{"compound": "2H-SiC", "space_group": "P63mc", "system": "Al substituting for Si, 1 in 18", "method": "PBEsol", "lattice constant a [Å]": 3.084, "lattice constant c [Å]": 5.074, "mean distance from the doped site to its 4 nearest neighbours [Å]": 1.983, "change in volume per atom [%]": 0.908}